compound; symmetry; case; theory; remark; density of states within about 0.2 eV of the Fermi energy [states/eV per atom]
hexagonal Cu3Sr; P6_3/mmc, hexagonal; (10-10) surface plane, 10.8 Å film; HISS; doubtful; 0.334